Simulation summary

An O atom (neighbours Ga at 1.85 Å (which has 4 O), Zn at 1.98 Å (4 O), Zn at 2.00 Å (4 O), Zn at 2.29 Å (4 O); 2.15 Å from the defect) at an O vacancy (charge +2; the missing O was bonded to 1 Ga and 2 Zn; nearest metals Zn at 1.9 Å, Zn at 2.0 Å, Ga at 2.2 Å, Zn at 3.3 Å and Ga at 3.5 Å) in a-InGaZnO4 at a low density of 5.24 g/cm³ (broadening of 1 eV, energy axis shifted so the ZnO peak matches experiment) was studied in r2SCAN with half a core hole (remark: such values missed their lab check; a learned potential made the glass), where its O K-edge absorption onset at a cross section of 0.25 Mb equals 532.41 eV, its centre of gravity of the oxygen K-edge X-ray absorption spectrum over 528–548 eV equals 538.85 eV, its oxygen K-edge absorption peak energy (1st of 4 peaks) equals 534.1 eV, its position of the 2nd of 4 oxygen K-edge absorption peaks equals 536.5 eV, its oxygen K-edge NEXAFS peak position (3rd peak out of 4) equals 542.8 eV and its photon energy of the 4th of 4 absorption maxima at the oxygen K edge equals 547.0 eV.